First-principles data

## BrClH4Hg2N2 (Pmm2), +2.4% (001) biaxial strain, out-of-plane dimension fixed
hybrid DFT (HSE06) results
calculated lowest direct bandgap: 3.528 eV
hole conductivity effective mass (directional harmonic mean): 0.922 m0
energy relative to the unstrained structure: 3.973 meV/atom
mean in-plane stress σ_∥ (positive = tensile): 1.577 GPa

## Na3CrH6 (sodium chromium hydride) (C2/m), -1% biaxial strain parallel to (001)
HSE06+BSE results
binding energy E_b of the lowest-energy direct exciton: 2.681 eV
lowest bright exciton energy: 3.828 eV
strong-absorption edge at α = 10 × 10⁴ cm⁻¹: 3.700 eV

## GaNbO4 (Cmmm)
RPA@r²SCAN results
formation energy: -2.46 eV/atom

## K2NiF4-type Ca2GeO4 (I4/mmm), +1.5% biaxial strain in the (001) plane
TASK results
hole conductivity effective mass (directional harmonic mean): 1.366 m0

## C14H18Br2At2N2 (P-1), uniaxial ε_[100] = +1.5%, ε_⊥ = 0
B1WC results
calculated lowest direct bandgap: 3.472 eV

## Sc3S2 (R-3m)
DFT (LDA) results
density of electronic states g(E) within roughly 0.2 eV on either side of the Fermi level: 0.986 states/eV per atom

## Cs2NaO4Sb (I-4), at a pressure of 2 GPa
mTASK results
calculated electronic band gap: 5.29 eV

## BaGe2O3 (C2/c), at a pressure of 2 GPa
DFT (r2SCAN) results
strong-absorption edge at α = 10 × 10⁴ cm⁻¹: 2.764 eV
reflectivity at 589 nm: 19.23 %
589 nm refractive index: 2.560
k (589 nm): 0.061
193 nm refractive index: 1.670
k (193 nm): 0.988